Simulation summary

When the (1,2) stacking fault on (0001) in silicon carbide (SiC) in P6₃mc (4H, Zhdanov sequence towards the Si face, periodic images of the fault 48 Å apart) is calculated with HSE06 on r²SCAN geometries, the computed band gap of the perfect crystal is 3.139 eV.
We ran TASK on r²SCAN geometries on the (11-20) prismatic stacking fault in silicon (Si) in P6₃/mmc (displacement vector 1/2[1-101], one fault every 31 Å) (remark: not checked against measurements) and found that its computed band gap of the perfect crystal is 0.873 eV.
We ran HSE06 on r²SCAN geometries on the intrinsic stacking fault on (111) in GaP in F-43m (under 3% compressive strain along the plane's normal, counting the work against that constant stress, repeated every 52 Å) (remark: not checked against measurements) and found that its computed band gap of the perfect crystal is 1.977 eV.